Simulation summary

initially clean α-MoO₃(010) surface after adsorption of 10.8 HF molecules per nm², reaction HF(g) → HF(surface, split or whole), 1.29 nm² surface cell / (RPA+rSE)@PBEsol//r²SCAN+rVV10 (remark: not checked against measurements; a rebuilt layer, which a real surface needn't reach; rSE may overbind here; the slab may be too thin) / mean energy change of the reaction on going from zero to this coverage: -0.56 eV
rearranged form of amorphous Al2O3 with OH, after adsorbing 3.6 HF per nm², reaction HF(g) → HF(surface, split or whole), 1.11 nm² cell / RPBE//r²SCAN+rVV10 (remark: not checked against measurements; a rebuilt layer, which a real surface needn't reach; one patch of a glass that a learned potential made) / mean energy change of the reaction on going from zero to this coverage: -1.02 eV / mean energy change of the reaction on going from 1.8 nm⁻² to this coverage: -0.88 eV
Cu(100) slab, initially bare, with I surface coverage of 11.8 atoms per square nanometre, reaction I(g) → I(surface), 1.01 nm² surface cell / r²SCAN+rVV10 (remark: this method missed its lab check; a rebuilt layer, which a real surface needn't reach) / mean energy change of the reaction on going from zero to this coverage: -2.32 eV
Mo(110) slab, initially bare, with Br surface coverage of 4.8 atoms per square nanometre, reaction 1/2 Br2(g) → Br(surface), 0.84 nm² surface cell / rev-vdW-DF2//r²SCAN+rVV10 (remark: r2SCAN+rVV10 missed its lab check) / mean energy change of the reaction on going from zero to this coverage: -2.82 eV / mean energy change of the reaction on going from 3.6 nm⁻² to this coverage: -2.78 eV
initially bare Si0.5Ge0.5(100), with buckled dimers (p(2×2)), after adsorbing 9.8 F per nm², reaction 1/2 F2(g) → F(surface), 1.23 nm² surface cell / (RPA+rSE)@PBEsol//r²SCAN+rVV10 (remark: r2SCAN+rVV10 missed its lab check on metals; a rebuilt layer, which a real surface needn't reach; one random arrangement of the alloy) / mean energy change of the reaction on going from zero to this coverage: -4.44 eV
α-quartz SiO₂(0001) with a geminal silanol density of 9.7 nm⁻², after 3.5 nm⁻² of surface OH was swapped for Cl, reaction OH(surface) + HCl(g) → Cl(surface) + H2O(g), 1.44 nm² surface cell / HSE06//r²SCAN+rVV10 (remark: not checked against measurements) / mean energy change of the reaction on going from zero to this coverage: 0.48 eV / mean energy change of the reaction on going from 0.7 nm⁻² to this coverage: 0.48 eV
initially bare Al(110), after adsorbing 2.2 O per nm², reaction O(g) → O(surface), 0.90 nm² cell / rev-vdW-DF2//r²SCAN+rVV10 (remark: r2SCAN+rVV10 missed its lab check) / mean energy change of the reaction on going from zero to this coverage: -7.26 eV
H-covered amorphous InGaZnO₄ (5.2 H/nm², initially bare), reaction 1/2 H2(g) → H(surface), 1.16 nm² surface cell / HSE06//r²SCAN+rVV10 (remark: not checked against measurements; a rebuilt layer, which a real surface needn't reach; one patch of a glass that a learned potential made) / mean energy change of the reaction on going from zero to this coverage: -0.58 eV / mean energy change of the reaction on going from 3.4 nm⁻² to this coverage: -0.08 eV
Ge(111) with top-site H termination (one H per top Ge atom) and 7.2 I per nm² substituted for H, reaction H(surface) + HI(g) → I(surface) + H2(g), 1.25 nm² surface cell / HSE06//r²SCAN+rVV10 (remark: r2SCAN+rVV10 missed its lab check on metals) / mean energy change of the reaction on going from zero to this coverage: -0.52 eV / mean energy change of the reaction on going from 4.8 nm⁻² to this coverage: -0.24 eV
initially bare β-Si3N4(10-10), after replacing 0.8 N per nm² by 3 Cl each, reaction N(surface) + 3 HCl(g) → 3 Cl(surface) + NH3(g), 1.32 nm² cell / rev-vdW-DF2//r²SCAN+rVV10 (remark: not checked against measurements; a rebuilt layer, which a real surface needn't reach) / mean energy change of the reaction on going from zero to this coverage: -7.18 eV
RuAl(110) surface carrying 23.9 adsorbed fluorine atoms per nm², with no adsorbates beforehand, reaction F(g) → F(surface), 1.00 nm² surface cell / RPBE//r²SCAN+rVV10 (remark: r2SCAN+rVV10 missed its lab check; a rebuilt layer, which a real surface needn't reach; r2SCAN+rVV10's magnetism here may be an artefact) / mean energy change of the reaction on going from zero to this coverage: -4.64 eV
initially bare wurtzite ZnO(10-10), after replacing 6.0 O per nm² by S, reaction O(surface) + 1/2 S2(g) → S(surface) + 1/2 O2(g), 1.34 nm² cell / rev-vdW-DF2//r²SCAN+rVV10 (remark: not checked against measurements) / mean energy change of the reaction on going from zero to this coverage: 0.75 eV
TiN(111), with a full layer of O in the places of the next N, after adsorbing 3.2 Cl per nm², reaction 1/2 Cl2(g) → Cl(surface), 0.93 nm² surface cell / RPBE//r²SCAN+rVV10 (remark: not checked against measurements; a rebuilt layer, which a real surface needn't reach) / mean energy change of the reaction on going from zero to this coverage: -2.07 eV
Si(100)-(2×1) with one OH and one H on each dimer, all OH on the same side of the dimer row, after replacing 3.4 OH per nm² by F, reaction OH(surface) + HF(g) → F(surface) + H2O(g), 1.18 nm² surface cell / r²SCAN+rVV10 (remark: this method missed its lab check on metals) / mean energy change of the reaction on going from zero to this coverage: -0.36 eV / mean energy change of the reaction on going from 2.5 nm⁻² to this coverage: -0.38 eV
rearranged form of bare monoclinic HfO2(001), after adsorbing 17.1 HF per nm², reaction HF(g) → HF(surface, split or whole), 1.05 nm² cell / RPBE//r²SCAN+rVV10 (remark: not checked against measurements; a rebuilt layer, which a real surface needn't reach) / mean energy change of the reaction on going from zero to this coverage: -0.96 eV / mean energy change of the reaction on going from 11.4 nm⁻² to this coverage: -0.85 eV
NiAl(110) surface carrying 13.0 adsorbed fluorine atoms per nm², with no adsorbates beforehand, reaction F(g) → F(surface), 0.92 nm² surface cell / r²SCAN+rVV10 (remark: this method missed its lab check; a rebuilt layer, which a real surface needn't reach) / mean energy change of the reaction on going from zero to this coverage: -5.34 eV
AlN(10-10), with one OH on each top Al and one H on each top N, after replacing 6.5 OH per nm² by F, reaction OH(surface) + HF(g) → F(surface) + H2O(g), 0.93 nm² surface cell / HSE06//r²SCAN+rVV10 (remark: not checked against measurements; the starting surface has a lower form) / mean energy change of the reaction on going from zero to this coverage: -0.48 eV / mean energy change of the reaction on going from 4.3 nm⁻² to this coverage: -0.49 eV
2D MoS₂ (one monolayer thick) after uptake of 2.9 Cl atoms per nm², reaction 1/2 Cl2(g) → Cl(surface), 1.40 nm² surface cell / rev-vdW-DF2//r²SCAN+rVV10 (remark: not checked against measurements; a rebuilt layer, which a real surface needn't reach; this coverage is unstable against its neighbours, or a lower structure was missed) / mean energy change of the reaction on going from zero to this coverage: 0.53 eV
Pd(111) slab, initially bare, with H surface coverage of 7.6 atoms per square nanometre, reaction 1/2 H2(g) → H(surface), 0.79 nm² surface cell / r²SCAN+rVV10 (remark: this method missed its lab check; its electronic state is in doubt; r2SCAN+rVV10's magnetism here may be an artefact) / mean energy change of the reaction on going from zero to this coverage: -0.61 eV / mean energy change of the reaction on going from 5.1 nm⁻² to this coverage: -0.57 eV
rearranged hydroxylated hexagonal La₂O₃(0001) surface with OH groups, after substitution of F for 10.0 OH per nm², reaction OH(surface) + HF(g) → F(surface) + H2O(g), 1.20 nm² surface cell / r²SCAN+rVV10 (remark: not checked against measurements; a rebuilt layer, which a real surface needn't reach) / mean energy change of the reaction on going from zero to this coverage: -0.79 eV / mean energy change of the reaction on going from 7.5 nm⁻² to this coverage: -0.68 eV
Ru(101̄0) slab, initially bare, with O surface coverage of 8.7 atoms per square nanometre, reaction O(g) → O(surface), 0.92 nm² surface cell / RPBE//r²SCAN+rVV10 (remark: r2SCAN+rVV10 missed its lab check; r2SCAN+rVV10's magnetism here may be an artefact) / mean energy change of the reaction on going from zero to this coverage: -5.15 eV
hydroxylated bixbyite In₂O₃ (111) surface, bridging OH density 3.4 nm⁻², following replacement of 2.3 OH nm⁻² by F, reaction OH(surface) + HF(g) → F(surface) + H2O(g), 1.78 nm² surface cell / rev-vdW-DF2//r²SCAN+rVV10 (remark: not checked against measurements) / mean energy change of the reaction on going from zero to this coverage: -0.33 eV / mean energy change of the reaction on going from 1.1 nm⁻² to this coverage: -0.29 eV
initially bare cubic TaN(100), after replacing 1.3 N per nm² by O, reaction N(surface) + 1/2 O2(g) → O(surface) + 1/2 N2(g), 0.77 nm² cell / RPBE//r²SCAN+rVV10 (remark: not checked against measurements; a rebuilt layer, which a real surface needn't reach; r2SCAN+rVV10's magnetism here may be an artefact; the starting surface has a lower form) / mean energy change of the reaction on going from zero to this coverage: -3.07 eV
reconstructed fluorinated (010) surface of β-Ga₂O₃, with F in terminal and bridging sites, following adsorption of 1.5 HF per nm², reaction HF(g) → HF(surface, split or whole), 1.37 nm² surface cell / RPBE//r²SCAN+rVV10 (remark: not checked against measurements; a rebuilt layer, which a real surface needn't reach) / mean energy change of the reaction on going from zero to this coverage: -0.35 eV / mean energy change of the reaction on going from 0.7 nm⁻² to this coverage: -0.37 eV
Ir(111) slab, initially bare, with S surface coverage of 7.9 atoms per square nanometre, reaction 1/2 S2(g) → S(surface), 0.76 nm² surface cell / rev-vdW-DF2//r²SCAN+rVV10 (remark: r2SCAN+rVV10 missed its lab check) / mean energy change of the reaction on going from zero to this coverage: -2.40 eV / mean energy change of the reaction on going from 5.2 nm⁻² to this coverage: -1.20 eV
initially bare MgO(100), after replacing 11.4 O per nm² by 2 F each, reaction O(surface) + F2(g) → 2 F(surface) + 1/2 O2(g), 1.41 nm² surface cell / r²SCAN+rVV10 (remark: not checked against measurements; a rebuilt layer, which a real surface needn't reach; the slab may be too thin) / mean energy change of the reaction on going from zero to this coverage: -5.37 eV
initially clean monoclinic ZrO₂(1̄11) with 3.0 O per nm² each replaced by 2 Br, reaction O(surface) + 2 HBr(g) → 2 Br(surface) + H2O(g), 1.33 nm² surface cell / r²SCAN+rVV10 (remark: not checked against measurements) / mean energy change of the reaction on going from zero to this coverage: -1.92 eV / mean energy change of the reaction on going from 1.5 nm⁻² to this coverage: -1.43 eV
initially clean anatase TiO₂(101) after adsorption of 0.9 HBr/nm², reaction HBr(g) → HBr(surface, split or whole), 1.16 nm² surface cell / HSE06//r²SCAN+rVV10 (remark: not checked against measurements) / mean energy change of the reaction on going from zero to this coverage: -0.84 eV
initially bare CoSi2(111), ending in a Si-Co-Si trilayer, after adsorbing 8.2 F per nm², reaction 1/2 F2(g) → F(surface), 1.10 nm² surface cell / RPBE//r²SCAN+rVV10 (remark: not checked against measurements) / mean energy change of the reaction on going from zero to this coverage: -3.84 eV / mean energy change of the reaction on going from 3.6 nm⁻² to this coverage: -4.09 eV
hydroxylated bixbyite Y₂O₃ (111) surface, bridging OH density 3.1 nm⁻², following replacement of 1.0 OH nm⁻² by Cl, reaction OH(surface) + 1/2 Cl2(g) → Cl(surface) + 1/2 O2(g) + 1/2 H2(g), 1.94 nm² surface cell / r²SCAN+rVV10 (remark: not checked against measurements) / mean energy change of the reaction on going from zero to this coverage: 0.44 eV
hydroxylated rutile SnO2(110), with 4.7 terminal OH and 4.7 bridging OH per nm², after replacing 4.7 OH per nm² by F, reaction OH(surface) + HF(g) → F(surface) + H2O(g), 1.29 nm² cell / rev-vdW-DF2//r²SCAN+rVV10 (remark: not checked against measurements; sensitive to the slab's thickness) / mean energy change of the reaction on going from zero to this coverage: -0.19 eV / mean energy change of the reaction on going from 2.3 nm⁻² to this coverage: -0.18 eV
4H-SiC(0001), with one H on each top Si atom, after adsorbing 24.4 O per nm², reaction H2O(g) → O(surface) + H2(g), 0.98 nm² surface cell / HSE06//r²SCAN+rVV10 (remark: r2SCAN+rVV10 missed its lab check on metals; a rebuilt layer, which a real surface needn't reach; on the hexagonally stacked one of this polytype's two terraces) / mean energy change of the reaction on going from zero to this coverage: -0.94 eV